| Crystal | Space group | Case | Functional | Remark | Smallest-magnitude principal value of the ²⁷Al hyperfine tensor [MHz] | Intermediate-magnitude principal component of A(²⁷Al) [MHz] | Largest-magnitude principal value of the ²⁷Al hyperfine tensor [MHz] |
|---|---|---|---|---|---|---|---|
| wurtzite AlN | P63mc | Mg on Al's site next to Zr on Al's site, charge +1, spin 1/2, about Cs symmetry, nucleus: Al with 4 N at 1.87 to 1.91 Å, 1.91 Å from the atom with the most spin | HSE | the isotropic part lacks core polarization | -24.2 | -26.9 | -27.8 |
| HfZrO<sub>4</sub> | Pc | vacant O site next to substitutional Al on the Zr site, polar orthorhombic phase, Hf and Zr in alternate (001) planes, charge 0, spin 1/2, on the O site with 2 Hf and 2 Zr at a mean 2.19 Å, about C1 symmetry, nucleus: Al with 6 O at 1.90 to 2.14 Å, part of the defect, 3.8 Å from the atom with the most spin | HSE | the isotropic part lacks core polarization | -0.34 | -0.46 | 0.71 |
| alpha-Al2O3 | R-3c | C on Al's site next to Zn on Al's site, charge -1, spin 1/2, about C1 symmetry, nucleus: Al with 6 O at 1.75 to 2.06 Å, 3.1 Å from the atom with the most spin | HSE | the isotropic part lacks core polarization | 20.7 | 20.9 | 26.6 |